Computed values

Q: What does HSE06@PBE give for the (11-20) surface of Cd2HgS2Se (space group P3m1) (6.4 Å film)?
A: The ionization potential (IP) is 6.34 eV.

Q: What does HSE06@PBE give for a (110) film of BaCl2 (about 10 Å thick, with Ca for the outermost Ba)?
A: The ionization potential (IP) is 7.55 eV.

Task: estimate the HSE06@PBE result for a two-dimensional crystal of BiSbSeTe2 (space group C2/m, No. 12) (1L).
Answer: ionization potential (IP) 5.31 eV

Q: What does rev-vdW-DF2 give for a slab cut parallel to the (001) plane of CaRb2H4 (around 15 angstroms thick, outermost hydrogen swapped out for chlorine)?
A: The ionization potential (IP) is 5.45 eV.

Task: estimate the LDA result for the (10-10) surface plane of 2H-silicon carbide (space group P6_3mc, No. 186) (hydrogen-terminated film, 5.3 Å thick).
Answer: ionization potential (IP) 5.24 eV

Task: estimate the HSE06 result for a two-dimensional crystal of β-H2NiO2 (thickness of 2 layers).
Answer: ionization potential (IP) 4.20 eV

Q: What does PBE+D3(BJ) give for a two-dimensional crystal of SnSSe (space group P2_1/m, No. 11) (1L)?
A: The ionization potential (IP) is 6.12 eV.

Task: estimate the PBE0@PBE result for the (100) surface plane of zirconia (ZrO2) (space group Pca2_1, No. 29) (thickness t = 7.9 Å).
Answer: ionization potential (IP) 8.92 eV

Task: estimate the HSEsol result for the (0001) surface plane of quartz-type germanium dioxide (thickness t = 7.6 Å).
Answer: ionization potential (IP) 9.57 eV

Q: What does RPBE give for the (110) surface plane of Ga2PAs (space group Pmc2_1, No. 26) (thickness t = 6.9 Å)?
A: The ionization potential (IP) is 5.01 eV.

Task: estimate the vdW-DF-cx result for the (100) surface of TaPO5 (space group P4/nmm) (6.5 Å film).
Answer: ionization potential (IP) 7.93 eV

Task: estimate the LDA result for the (11-20) surface of GaAlSbAs (space group R3m) (4.2 Å film).
Answer: ionization potential (IP) 5.26 eV